Calculated properties

Task: estimate the r²SCAN result for ZrRhP (#62) (r²SCAN geometry, b < a < c setting) (remark: its Fermi surface is small, so slight doping could change this greatly).
Answer: G/A (ballistic) across (001) 0.0483 ×10¹⁵ S/m², G/A (ballistic) across (100) 0.0447 ×10¹⁵ S/m², G/A (ballistic) across (010) 0.0462 ×10¹⁵ S/m², G/A (ballistic) across (110) 0.0457 ×10¹⁵ S/m², G/A (ballistic) across (101) 0.0460 ×10¹⁵ S/m² and G/A (ballistic) across (011) 0.0467 ×10¹⁵ S/m²

Q: What does GGA-PBEsol give for Fe3C-type Pt3Si (r2SCAN-optimized geometry with lattice parameters c < a < b)?
A: The G/A (ballistic) across (111) is 0.253 ×10¹⁵ S/m².